First-principles data

Within r2SCAN+D4, a K_{Ba} center in Ba2MgSi4Zn3 [P-4m2, no. 115] (1 in 8) (remark: doubtful) is found to have a density of states within about 0.4 eV of the Fermi energy of 0.240 states/eV per atom.
Co6Ga5Ge [Cmmm] was studied in DFT-LDA, where its density of states within about 0.4 eV of the Fermi energy equals 0.724 states/eV per atom.